Crystal & Symmetry & System & Theory & Result \\
\hline
TaCo2Al5 & I4/mmm & - & PBEsol+DMFT & largest lasting moment of a d shell in the paramagnet 0.096 μB; largest instantaneous moment of a d shell 1.302 μB; mass enhancement of the quasiparticles 1.289 \\
SrAu4CuGa2 & R-3m & Cd substituting for Cu, 1 in 4 & r²SCAN+SOC & density of states within about 0.4 eV of the Fermi level 0.330 states/eV per atom \\
Bi$_2$TiO$_5$ & Cmc2$_1$ & point defect S$_\text{O}$ (1-fold site), substitution level 1/20 & SevenNet-0+D3(BJ) (machine-learned potential) & substitution energy 2.55 eV \\
HNiOCl & Cm & point defect Sb$_\text{Ni}$, substitution level 1/9 & DFT-r2SCAN & net spin moment of the cell 15 μB; largest spin moment on one atom 1.611 μB \\